Calculated properties

formula & symmetry & system & functional & remark & work function [eV] \\
\hline
YAgAl & P-62m, hexagonal & (10-10) face, d_slab = 18.6 Å & r2SCAN+SOC & - & 3.18 \\
Mg3Y3CuGe2 & P-62m & (10-10) surface, 18.6 Å film & DFT (PBEsol) & - & 3.07 \\
RuCo2Ni & R3m & (11-20) surface, 5.1 Å film & r2SCAN meta-GGA & doubtful & 4.40 \\
VW4Si3 & I4/mcm, tetragonal & (101) face, d_slab = 10.7 Å & DFT (PBEsol) & - & 4.59 \\